DFT results

[r2SCAN+rVV10 with HSE06 band edges] Sn(101) contact to single-layer HfS2 (remark: this method failed a lab check: a barrier's change between two contacts, against spectra): barrier height ΦBn = 0.294 eV, barrier height ΦBp = 1.759 eV
[r2SCAN+rVV10] Ni(111) coating on TiSi(210) (remark: this method failed its lab check): W_sep = 3.93 J/m^2, min(W_sep, 2γ_metal) = 3.93 J/m^2, equilibrium contact angle = 54 degrees